DFT results

formula, space group, system, method, compression modulus [GPa], measured
cubic aluminum arsenide, -, at 3 GPa, DFT-PBEsol, 85, "AlAs (zincblende, F-43m) at ambient pressure: bulk modulus = 77 GPa"
Nb7Cr, "Cmmm, No. 65", -, DFT-PBEsol, 188, -
Y2PtAg, "Fm-3m, No. 225", -, optPBE-vdW, 90, -
Pt5Cd, "C2/m, No. 12", -, MACE-MPA-0 (machine-learned potential), 209, -
Cd2MgS2Te, P3m1, -, DFT-PBEsol, 50, -
SrIr3Ga2, P6/mmm, -, DFT-PBEsol, 168, -
Ga2Al4InP7, "Cm, No. 8", -, PET-OMat-S (machine-learned potential), 77, -
ZrW2SSe5, "Cm, No. 8", -, GFN1-xTB (tight binding), 49, -